Simulation summary

Q: What does GGA-PBEsol give for Li2SiSSe2 (Imm2) (on the lattice of Li2GeSSe2)?
A: The frequency of the lowest Γ-point optical mode (negative values denote imaginary frequencies) is 46.94 cm-1.

Q: What does rev-vdW-DF2 give for B2Ta (Pmmn, no. 59)?
A: The frequency of the lowest Γ-point optical mode (negative values denote imaginary frequencies) is 139.9 cm-1.

Q: What does PET-MAD-S 1.6 (machine-learned potential) give for At3KNa2 (P-3m1, no. 164)?
A: The frequency of the lowest Γ-point optical mode (negative values denote imaginary frequencies) is 29.83 cm-1.

Task: estimate the r2SCAN meta-GGA result for Al2MoRu3 (P4/mmm, no. 123) (cell parameters taken from MoRu3Si2).
Answer: frequency of the lowest Γ-point optical mode (negative values denote imaginary frequencies) 133.8 cm-1